Relaxed structures from a DFT study of an ordered monolayer of the carboxylic acid C13H23F3O2 (R-COOH → RCOO* + ½ H2, R = 12,12,12-trifluorododecyl) on bare RuAl(110)

They can include metastable forms, forms that only their symmetry keeps from distorting, and reference structures, such as a clean host or a free molecule. Many lattices were held, and may come from another functional. Learned potentials proposed many of the starting structures, and made any amorphous part.

A slab (8 Al, 13 C, 3 F, 22 H, 2 O and 8 Ru atoms), relaxed in rev-vdW-DF2 with the first 8 atoms held:
56
Lattice="-2.9768 4.2098 0 -2.9768 -4.2098 0 0 0 42" pbc="T T F"
Ru -2.977 -2.105 1
Al -4.465 0 1
Al -1.488 0 1
Ru -2.977 2.105 1
Al -1.488 -2.105 3.105
Ru -2.977 0 3.105
Ru 0 0 3.105
Al -1.488 2.105 3.105
Ru -2.976 -2.097 5.212
Al -4.479 0.003 5.227
Al -1.478 0.002 5.226
Ru -2.979 2.1 5.212
Al -1.489 -2.037 7.289
Al -1.487 2.028 7.277
Ru -5.886 0 7.408
Ru -3.042 0.001 7.365
O -5.58 -0.094 9.507
O -3.307 -0.068 9.454
C -4.427 -0.193 10.054
H -2.392 -1.361 11.388
C -4.387 -0.555 11.526
H -1.984 2.713 11.622
C -2.975 -0.729 12.082
H -4.965 0.2 12.091
H -2.455 0.248 12.093
H -3.916 2.1 13.277
H -3.466 -2.334 13.445
C -2.954 -1.351 13.478
C -1.536 -1.54 14.016
H -1.039 -0.552 14.102
H -3.54 -0.731 14.185
H -2.426 1.235 15.143
H -4.942 0.961 15.27
C -4.457 1.954 15.365
C -3.035 1.772 15.896
H -2.557 2.766 16.015
H -2.083 -1.698 16.108
H -0.937 0.314 17.02
H -3.449 0.026 17.104
C -2.976 1.021 17.225
C -1.557 0.847 17.767
H -4.064 -2.367 17.894
H -3.59 1.554 17.977
H -1.972 -0.902 18.973
H -5.442 -0.659 19.015
C -1.52 0.101 19.099
H -2.613 -3.257 19.737
C -0.114 -0.04 19.683
H -2.163 0.628 19.828
F -3.869 -1.505 20.958
H -3.572 2.536 21.049
C -3.134 3.546 21.08
C -4.761 -0.79 21.731
H -0.782 -0.058 21.758
F -4.166 0.429 21.954
F -4.821 -1.424 22.934

A slab (8 Al, 13 C, 3 F, 22 H, 2 O and 8 Ru atoms), relaxed in rev-vdW-DF2 with the first 8 atoms held:
56
Lattice="-2.9768 4.2098 0 -2.9768 -4.2098 0 0 0 42" pbc="T T F"
Ru -2.977 -2.105 1
Al -4.465 0 1
Al -1.488 0 1
Ru -2.977 2.105 1
Al -1.488 -2.105 3.105
Ru -2.977 0 3.105
Ru 0 0 3.105
Al -1.488 2.105 3.105
Ru -3.005 -2.106 5.23
Al -4.465 0.011 5.187
Al -1.482 -0.01 5.192
Ru -2.952 2.113 5.242
Ru -2.966 -0.067 7.245
Ru -0.023 0.006 7.325
Al -4.481 2.067 7.284
Al -1.526 2.126 7.508
O -2.189 1.313 9.159
O -0.419 -0.068 9.459
C -1.549 0.378 9.817
H -2.04 -2.252 10.602
H -3.318 -0.075 10.871
C -2.231 -0.146 11.053
C -1.834 -1.567 11.447
H -3.721 2.591 11.619
H -2.015 0.56 11.88
H -5.413 0.06 12.327
H -3.685 -1.958 12.489
C -2.598 -2.022 12.69
C -5.226 0.775 13.152
H -4.141 0.713 13.365
H -2.409 -1.312 13.519
H -2.88 2.423 14.085
H -1.139 0.411 14.19
C -3.029 -3.86 14.396
C -2.686 3.156 14.891
H -4.577 -1.117 15.098
H -2.842 -3.133 15.211
H -1.574 -1.385 15.94
H -3.345 0.613 15.875
C -3.464 2.759 16.145
C -3.129 1.361 16.662
H -2.041 1.289 16.856
H -3.268 3.499 16.945
H -3.846 -1.154 17.751
H -4.98 1.075 17.752
C -3.891 1.006 17.937
C -3.549 -0.38 18.482
H -2.458 -0.464 18.608
H -3.671 1.763 18.714
F -1.02 1.193 19.617
H -5.334 -0.674 19.714
C -4.238 -0.645 19.824
C -3.819 -1.936 20.463
H -4.008 0.154 20.547
F -2.493 -1.942 20.813
F -1.553 1.991 21.592

A slab (8 Al, 13 C, 3 F, 22 H, 2 O and 8 Ru atoms), relaxed in rev-vdW-DF2 with the first 8 atoms held:
56
Lattice="5.9535 0 0 0 4.2098 0 0 0 42" pbc="T T F"
Al 1.488 0 1
Al 4.465 0 1
Ru 0 2.105 1
Ru 2.977 2.105 1
Ru 0 0 3.105
Ru 2.977 0 3.105
Al 1.488 2.105 3.105
Al 4.465 2.105 3.105
Ru 0.022 2.101 5.238
Ru 2.953 2.103 5.225
Al 1.473 4.206 5.198
Al 4.474 4.205 5.169
Ru 2.996 4.191 7.221
Al 4.474 2.104 7.302
Ru 5.946 4.197 7.328
Al 1.507 2.1 7.549
O 1.678 1.75 9.424
O 0.11 0.121 9.451
C 0.954 0.87 10.033
H 2.883 3.602 11.133
C 1.173 0.678 11.509
H 3.314 1.046 11.594
C 2.611 0.221 11.814
H 0.45 4.137 11.862
H 0.964 1.629 12.033
H 4.563 2.841 12.924
C 2.752 3.972 13.266
H 2.08 3.109 13.439
H 4.835 0.26 13.562
C 4.178 3.583 13.652
H 2.393 0.561 13.946
H 0.184 1.933 14.743
H 3.648 2.112 15.149
C 4.288 3.012 15.065
H 0.402 3.558 15.403
C 5.718 2.656 15.472
H 3.875 3.743 15.789
H 1.726 1.003 16.585
H 5.186 1.161 16.943
C 5.816 2.07 16.879
H 1.922 2.63 17.245
C 1.29 1.724 17.306
H 5.384 2.786 17.604
H 3.205 0.034 18.465
C 1.359 1.14 18.717
H 0.719 0.24 18.772
H 3.431 1.667 19.103
C 2.778 0.78 19.16
H 0.917 1.858 19.433
F 4.822 3.232 20.168
C 2.788 0.214 20.582
H 2.149 3.526 20.639
C 4.15 4.014 21.086
F 4.985 0.848 21.349
H 2.382 0.937 21.309
F 4.054 3.291 22.24

A slab (20 Al, 26 C, 6 F, 44 H, 4 O and 20 Ru atoms), relaxed in rev-vdW-DF2 with the first 20 atoms held:
120
Lattice="2.9768 8.4196 0 -5.9535 4.2098 0 0 0 42" pbc="T T F"
Ru -2.977 2.105 1
Ru 0 2.105 1
Al -4.465 4.21 1
Al -1.488 4.21 1
Al 1.488 4.21 1
Ru -2.977 6.315 1
Ru 0 6.315 1
Al -1.488 8.42 1
Al 1.488 8.42 1
Ru -2.977 10.524 1
Ru 0 0 3.105
Al -1.488 2.105 3.105
Ru -2.977 4.21 3.105
Ru 0 4.21 3.105
Al -4.465 6.315 3.105
Al -1.488 6.315 3.105
Al 1.488 6.315 3.105
Ru -2.977 8.42 3.105
Ru 0 8.42 3.105
Al -1.488 10.524 3.105
Ru 0.02 2.107 5.23
Al -4.464 4.21 5.179
Al -1.471 4.218 5.196
Ru -2.999 6.336 5.22
Ru 0.005 6.326 5.209
Al -1.484 8.421 5.241
Al 1.49 8.416 5.208
Ru -2.979 10.513 5.216
Ru -0.003 10.515 5.182
Al 1.471 4.228 5.266
Al -1.513 2.058 7.235
Al -1.497 6.297 7.243
Ru -2.981 4.179 7.251
Al 1.48 6.298 7.328
Al -1.46 10.522 7.281
Ru -2.94 12.581 7.284
Ru -0.061 4.238 7.422
Al -4.45 6.364 7.4
Ru -2.914 8.45 7.393
Ru -0.011 8.414 7.42
O -4.88 5.962 9.194
O -0.165 3.612 9.491
O -2.618 8.194 9.5
O -0.341 8.277 9.502
C 0.278 2.496 9.9
C -1.476 8.069 10.06
H 2.118 8.459 10.405
H -2.008 5.582 10.658
H -5.157 4.229 11.037
C -0.221 0.399 11.235
C -0.197 1.933 11.218
H -1.197 2.354 11.417
C -2.225 6.201 11.55
H -3.305 6.419 11.516
C -1.446 7.524 11.468
H 1.683 6.312 11.75
H -0.393 7.374 11.75
H 0.467 2.317 12.018
H -2.874 3.614 12.093
H -1.885 8.264 12.16
H -2.645 10.592 12.435
C 2.267 6.723 12.598
C 2.236 8.252 12.554
H -0.834 5.043 12.719
H 1.202 8.609 12.728
C -1.878 5.4 12.801
C -2.809 4.21 13.025
H 1.293 4.176 13.149
H -3.833 4.581 13.218
H -0.14 0.23 13.397
H -0.464 9.971 13.534
H -1.911 6.058 13.693
C 1.741 6.152 13.916
H -3.071 8.526 13.912
H -1.354 2.921 13.97
C -4.128 8.838 14.01
H 0.69 6.47 14.059
C -2.367 3.316 14.18
C -0.336 10.57 14.458
H -5.105 6.266 14.631
H -1.34 10.961 14.71
H 2.306 6.595 14.76
H -0.913 7.873 15.03
H -2.269 3.928 15.099
C 1.263 4.071 15.318
H -3.497 6.473 15.341
H 1.156 9.271 15.322
H 0.197 4.356 15.411
C -4.559 6.763 15.457
C 0.159 9.673 15.589
C -0.776 8.513 15.925
H -5.54 4.233 16.152
H -4.168 8.763 16.166
H -1.774 8.907 16.186
H 0.305 10.286 16.498
H -1.372 5.882 16.621
C -5.09 6.252 16.796
H 0.748 7.258 16.787
H -0.192 2.349 16.905
H -3.94 4.41 16.899
C -4.992 4.735 16.97
C -0.235 7.669 17.076
C -1.154 6.524 17.494
H -4.541 6.748 17.62
F -3.122 10.507 17.558
H -2.121 6.929 17.843
H -0.06 8.326 17.95
F -1.809 3.744 18.063
H 0.416 5.209 18.243
C -5.58 4.304 18.318
H 2.289 8.805 18.385
C -0.516 5.678 18.599
C -2.54 11.242 18.574
F -1.264 10.767 18.691
C -1.409 4.574 19.087
H -5.05 4.792 19.152
H -0.258 6.297 19.474
F -2.56 5.048 19.666
F -3.2 10.891 19.72
F -0.801 3.777 20.014

A slab (20 Al, 26 C, 6 F, 44 H, 4 O and 20 Ru atoms), relaxed in rev-vdW-DF2 with the first 20 atoms held:
120
Lattice="2.9768 8.4196 0 -5.9535 4.2098 0 0 0 42" pbc="T T F"
Ru -2.977 2.105 1
Ru 0 2.105 1
Al -4.465 4.21 1
Al -1.488 4.21 1
Al 1.488 4.21 1
Ru -2.977 6.315 1
Ru 0 6.315 1
Al -1.488 8.42 1
Al 1.488 8.42 1
Ru -2.977 10.524 1
Ru 0 0 3.105
Al -1.488 2.105 3.105
Ru -2.977 4.21 3.105
Ru 0 4.21 3.105
Al -4.465 6.315 3.105
Al -1.488 6.315 3.105
Al 1.488 6.315 3.105
Ru -2.977 8.42 3.105
Ru 0 8.42 3.105
Al -1.488 10.524 3.105
Ru -2.982 2.108 5.183
Ru 0.018 2.103 5.214
Al -4.467 4.214 5.178
Al -1.464 4.219 5.199
Al 1.464 4.226 5.226
Ru -0.013 6.324 5.222
Al -1.466 8.426 5.223
Al 1.481 8.42 5.205
Ru -2.98 10.521 5.211
Ru -2.975 6.327 5.267
Al -1.485 2.055 7.233
Ru -2.975 4.133 7.238
Al 1.453 6.307 7.317
Ru -2.971 8.488 7.27
Al -1.465 10.502 7.321
Ru -2.942 12.557 7.28
Ru -0.034 4.221 7.398
Al -4.471 6.325 7.367
Al -1.498 6.307 7.379
Ru 0.018 8.456 7.404
O -4.803 6.001 9.193
O -1.951 6.795 9.17
O -0.149 3.609 9.5
O -0.162 8.114 9.54
C 0.333 2.505 9.901
C -1.075 7.345 9.958
H 2.386 8.397 10.384
H -2.091 5.11 10.884
H -4.924 4.288 11.091
C -0.02 0.383 11.243
C -0.112 1.914 11.218
H -1.144 2.258 11.402
C -1.118 6.958 11.416
C -2.087 5.816 11.731
H 2.067 6.221 11.713
H -0.084 6.671 11.678
H -3.117 6.208 11.811
H 0.51 2.351 12.025
H -1.335 7.865 12.013
H -2.82 3.307 12.377
C 2.415 8.198 12.536
H -2.318 10.621 12.501
C -3.389 10.886 12.594
H 1.347 8.469 12.65
H -0.686 4.641 12.865
C -1.707 5.052 12.996
H -4.287 8.288 13.109
C -2.67 3.906 13.298
H -0.041 0.225 13.408
H -3.666 4.316 13.553
H -0.307 9.66 13.775
H -1.654 5.733 13.868
C 1.996 6.075 13.88
H -2.733 8.5 13.931
H 0.923 6.34 13.965
C -3.806 8.767 13.986
H -1.19 2.591 14.163
C -2.191 2.991 14.421
H -4.721 6.169 14.597
C -0.16 10.245 14.705
H -3.464 10.757 14.753
H -1.157 10.636 14.983
H -0.709 7.526 15.237
H -2.052 3.581 15.348
H 0.472 4.245 15.317
C -4.404 8.203 15.276
H -3.16 6.432 15.39
C -4.234 6.692 15.444
H 1.346 8.933 15.528
C 0.35 9.329 15.813
H -5.163 4.146 16.119
C -0.58 8.161 16.137
H -3.938 8.714 16.14
H -1.581 8.548 16.396
H 0.504 9.926 16.731
H 0.061 2.254 16.803
H -1.137 5.508 16.823
C -4.825 6.186 16.76
H -3.632 4.379 16.984
C -4.695 4.676 16.969
H 0.951 6.917 17
C -0.038 7.317 17.286
F -2.798 10.44 17.475
H -4.338 6.713 17.605
C -0.942 6.158 17.696
H -1.92 6.546 18.034
H 0.127 7.97 18.164
F -1.522 3.355 18.276
C -5.375 4.247 18.273
H 2.488 8.734 18.257
H 0.649 4.884 18.473
C -2.337 11.187 18.543
C -0.299 5.332 18.814
F -1.077 10.73 18.796
H -4.918 4.748 19.141
C -1.174 4.21 19.297
F -3.109 10.83 19.617
H -0.067 5.963 19.687
F -2.35 4.662 19.839
F -0.566 3.444 20.251

A slab (20 Al, 26 C, 6 F, 44 H, 4 O and 20 Ru atoms), relaxed in rev-vdW-DF2 with the first 20 atoms held:
120
Lattice="-8.9303 8.4196 0 -2.9768 -4.2098 0 0 0 42" pbc="T T F"
Ru -2.977 -2.105 1
Al -4.465 0 1
Al -1.488 0 1
Ru -8.93 2.105 1
Ru -5.954 2.105 1
Ru -2.977 2.105 1
Al -10.419 4.21 1
Al -7.442 4.21 1
Al -4.465 4.21 1
Ru -8.93 6.315 1
Al -4.465 -2.105 3.105
Al -1.488 -2.105 3.105
Ru -5.954 0 3.105
Ru -2.977 0 3.105
Ru 0 0 3.105
Al -7.442 2.105 3.105
Al -4.465 2.105 3.105
Ru -8.93 4.21 3.105
Ru -5.954 4.21 3.105
Al -7.442 6.315 3.105
Ru -2.984 -2.117 5.209
Al -7.427 -0.006 5.156
Al -4.458 -0.004 5.193
Al -1.505 -0.011 5.239
Ru -8.902 2.105 5.242
Ru -5.97 2.115 5.242
Ru -2.987 2.09 5.199
Al -10.408 4.213 5.235
Al -7.465 4.227 5.193
Ru -8.927 6.329 5.22
Ru -5.902 4.25 7.219
Al -4.475 -2.081 7.272
Ru -5.972 -0.024 7.254
Al -4.453 2.078 7.325
Al -10.441 6.259 7.292
Al -7.426 6.377 7.312
Ru -2.972 -0.013 7.416
Ru -0.072 -0.017 7.386
Ru -8.868 4.268 7.385
Al -7.399 2.134 7.508
O -7.338 2.265 9.386
O -2.632 -0.031 9.503
O -0.365 0.206 9.483
O -8.788 3.992 9.506
C -8.078 3.096 10.049
C -1.507 0.229 10.058
H -4.564 -1.412 10.828
H -3.198 2.102 11.099
C -5.147 -2.067 11.504
C -1.566 0.724 11.483
C -8.08 2.914 11.543
H -8.283 1.839 11.708
H -8.428 5.777 11.739
H -10.012 3.834 11.782
H -3.524 -3.471 11.898
H -7.039 3.06 11.886
H -2.19 0.04 12.087
H -5.212 0.601 12.273
C -9.056 3.778 12.332
H -6.803 -0.092 12.615
C -8.57 5.19 12.666
C -5.157 -1.469 12.91
C -5.755 -0.063 12.975
H -10.494 6.1 13.048
H -7.579 5.124 13.159
H -4.12 -1.437 13.298
H -9.271 3.259 13.283
H -8.77 7.907 13.462
H -2.74 2.071 13.594
C -9.557 5.893 13.604
H -5.734 2.613 13.807
H -7.336 1.934 14.141
C -9.055 7.184 14.244
C -5.71 0.528 14.386
H -9.838 5.189 14.411
C -6.286 1.939 14.493
H -2.096 -0.423 14.615
H -4.658 0.538 14.738
H -8.129 6.974 14.815
H -3.407 -2.779 14.998
H -6.256 -0.143 15.081
C -1.155 -0.599 15.177
H -6.226 4.61 15.382
H -7.846 3.938 15.638
C -3.665 -3.495 15.8
C -6.238 2.508 15.91
H -1.415 -1.314 15.981
C -6.808 3.923 16.029
H -2.658 1.541 16.156
H -5.188 2.511 16.266
H -2.732 -3.669 16.368
H -3.968 -0.838 16.579
H -6.791 1.835 16.593
C -1.727 1.346 16.727
H -9.677 2.349 17.019
H -8.351 5.926 17.194
C -4.223 -1.566 17.371
H -1.993 0.621 17.518
C -6.8 4.438 17.469
C -7.329 5.866 17.61
H -6.198 -0.763 17.773
H -3.285 -1.76 17.926
H -5.772 4.385 17.873
H -4.525 1.098 18.097
H -7.408 3.762 18.098
C -5.252 -0.943 18.317
F -10.212 4.438 18.56
C -4.746 0.377 18.901
F -9.228 7.776 18.89
H -5.484 -1.643 19.138
C -7.347 6.31 19.075
F -6.928 1.312 19.214
C -10.891 3.477 19.279
H -3.815 0.221 19.471
H -9.306 2.101 19.5
H -7.959 5.624 19.682
C -5.721 1.047 19.831
F -5.25 2.252 20.277
F -10.843 3.872 20.586
F -6.01 0.296 20.932
